Crystal	System	Theory	Remark	ΔEB(In 1s, initial state) with respect to the pristine-film In average [eV]	Initial-state In 1s core-level shift (CLS) from the same atom's binding energy in the pristine structure [eV]
a-InZnO (In:Zn = 5:1)	In atom (bonded to 5 O; 2.87 Å from the defect) at interstitial H (charge +1; as a hydroxyl; nearest metals In at 2.6 Å, In at 2.8 Å, In at 2.9 Å, In at 2.9 Å and In at 3.1 Å)	r²SCAN	not checked against measurements; a learned potential made the glass; without the cell's charged background, about 0.2 eV higher per unit of positive charge; with the core hole its sign may differ	0.55	0.41
non-crystalline In–Ga–Zn oxide with [In]:[Ga]:[Zn] = 2:3:1	In atom (bonded to 6 O; 3.49 Å from the defect) at an O vacancy holding two H (charge 0; as two H on metals; the missing O was bonded to 1 In, 2 Ga and 1 Zn; nearest metals Ga at 2.0 Å, Ga at 2.2 Å, In at 2.3 Å, Zn at 2.8 Å and Ga at 3.4 Å)	r²SCAN	not checked against measurements; a learned potential made the glass; with the core hole its sign may differ	-0.42	-0.05
underdense amorphous InGaZnO4 of density 5.24 g/cm³	In atom (bonded to 4 O; to 5 O without the defect; 3.30 Å from the defect) at interstitial H (charge -1; as a hydroxyl; nearest metals Zn at 2.5 Å, Zn at 2.6 Å, In at 2.8 Å, Ga at 2.9 Å and Zn at 3.1 Å)	r²SCAN	not checked against measurements; a learned potential made the glass; the structure isn't a minimum in HSE06; metals trap two of the electrons, and in HSE06 such forms are almost never as stable as charge +1; without the cell's charged background, about 0.2 eV higher per unit of positive charge; with the core hole its sign may differ	-0.04	-0.13
a-InZnO (In:Zn = 2:1)	In atom (bonded to 4 O; to 5 O without the defect; 2.29 Å from the defect) at an O vacancy holding one H (charge +1; as H on metal; the missing O was bonded to 3 In and 1 Zn; nearest metals In at 1.9 Å, In at 2.3 Å, In at 2.3 Å, Zn at 2.7 Å and In at 3.3 Å)	r²SCAN	not checked against measurements; a learned potential made the glass; without the cell's charged background, about 0.2 eV higher per unit of positive charge; with the core hole its sign may differ	-0.10	0.26
amorphous In-Ga oxide (In:Ga = 2:1)	In atom (bonded to 6 O; 3.22 Å from the defect) at an O vacancy (charge 0; the missing O was bonded to 2 In and 1 Ga; nearest metals Ga at 1.7 Å, In at 1.9 Å, In at 2.4 Å, In at 3.0 Å and Ga at 3.1 Å)	r²SCAN	not checked against measurements; a learned potential made the glass; with the core hole its sign may differ	-0.12	-0.12
non-crystalline In–Ga–Zn oxide with [In]:[Ga]:[Zn] = 3:2:1	In atom (bonded to 5 O; to 6 O without the defect; 2.33 Å from the defect) at an O vacancy (charge +2; the missing O was bonded to 3 In and 1 Zn; nearest metals In at 2.3 Å, In at 2.3 Å, Zn at 2.5 Å, In at 2.5 Å and Ga at 3.4 Å)	r²SCAN	not checked against measurements; a learned potential made the glass; includes a lasting rearrangement of the glass; without the cell's charged background, about 0.2 eV higher per unit of positive charge; with the core hole its sign may differ	0.28	0.18
amorphous In2O3	In atom (bonded to 6 O; 3.13 Å from the defect) at interstitial H (charge -1; as H on metal; nearest metals In at 1.7 Å, In at 3.1 Å, In at 3.1 Å, In at 3.2 Å and In at 3.5 Å)	r²SCAN	not checked against measurements; a learned potential made the glass; usually not the lowest form at this charge; includes a lasting rearrangement of the glass; without the cell's charged background, about 0.2 eV higher per unit of positive charge; with the core hole its sign may differ	0.14	0.24
amorphous In-Ga-Zn oxide (In:Ga:Zn = 3:1:1)	In atom (bonded to 5 O; 3.82 Å from the defect) at an O vacancy (charge +2; the missing O was bonded to 2 In and 2 Zn; nearest metals Zn at 2.1 Å, In at 2.2 Å, In at 2.4 Å, Zn at 3.1 Å and In at 3.8 Å)	r²SCAN	not checked against measurements; a learned potential made the glass; without the cell's charged background, about 0.2 eV higher per unit of positive charge; with the core hole its sign may differ	0.00	0.03